First-principles data

1. CrOF (Pmmn, no. 59): r²SCAN+rVV10 crystal density 4.51 g/cc, energy relative to the most stable decomposition products 49 meV/atom, atomisation energy per atom 5.22 eV per atom
2. SnOs5Hf4 (R-3m, no. 166): DFT-r2SCAN crystal density 17.45 g/cc, energy relative to the most stable decomposition products 12 meV/atom, atomisation energy per atom 7.54 eV per atom
3. SnPd (Pnma, no. 62), spin-restricted: DFT-r2SCAN crystal density 9.60 g/cc, atomisation energy per atom 4.19 eV per atom, DOS(EF) 0.25 per eV per atom
4. Mg2NBr (R-3m, no. 166): DFT-r2SCAN crystal density 3.88 g/cc, energy relative to the most stable decomposition products 79 meV/atom, atomisation energy per atom 3.53 eV per atom
5. ordered FeTe1.5Se0.5 (R-3, no. 148): DFT-r2SCAN crystal density 7.19 g/cc, energy relative to the most stable decomposition products 129 meV/atom, atomisation energy per atom 3.16 eV per atom, DOS(EF) 0.41 per eV per atom
6. ordered LiMg0.5Hg0.5As (P-4m2, no. 115): DFT-r2SCAN crystal density 5.32 g/cc, energy relative to the most stable decomposition products 11 meV/atom, atomisation energy per atom 2.47 eV per atom
7. K2PtBiAs (Amm2): DFT-r2SCAN crystal density 5.86 g/cc, atomisation energy per atom 3.03 eV per atom
8. HgTlCl3 (Pnma, no. 62): r²SCAN+rVV10 crystal density 6.34 g/cc, energy relative to the most stable decomposition products -15 meV/atom, atomisation energy per atom 2.43 eV per atom